Simulation summary

GAM run on LuOH (#166) (remark: without LO-TO splitting) finished: ω_max(Γ) = 1125 cm⁻¹
PET-OMat-S (machine-learned potential) run on cubic Hf3N4, uniaxial strain ∥ [111]: -2.4% finished: strain energy per atom = 5.986 meV per atom, uniaxial stress σ (positive in tension) = -7.479 GPa
DFT-r2SCAN run on NbRu4Al3 (#123) finished: density of states N(E) averaged over approximately EF ± 0.4 eV = 0.529 states/eV per atom
DFT-PBEsol run on Ca3PdGa3Sn2 (#189) finished: cell volume per atom = 22 Å3/atom
DFT (LDA) run on Ta3Nb2CrC6 (#156) finished: density of states N(E) averaged over approximately EF ± 0.4 eV = 0.429 states/eV per atom, spin polarisation near the Fermi level = 16.96 %, maximum local spin moment = 1.613 μB
TM run on KMgAsO4 (I-4) finished: harmonic mean of the directional hole effective masses = 6.059 m0
DFT-r2SCAN run on K2TiFCl4 (P4/mmm) finished: maximum local spin moment = 0.875 μB, median optical excitation energy = 10.20 eV
HSE06+D3(BJ) run on HfTiS4 (P-3m1) finished: computed energy band gap = 0.9 eV
DFT-PBEsol run on CoPd3Sn4 (#164) finished: frequency of the lowest Γ-point optical mode (negative values denote imaginary frequencies) = 77.14 cm⁻¹
HSE06+D3(BJ) run on MoF6 (#62), uniaxial strain ∥ [001]: -0.75% finished: computed energy band gap = 5.8 eV
BLYP run on In3Ga3P2As4 (P3m1) finished: cell volume per atom = 28 Å3/atom
DFT-PBEsol run on Zn3Sn2Se5 (#139) finished: computed energy band gap = 0.0 eV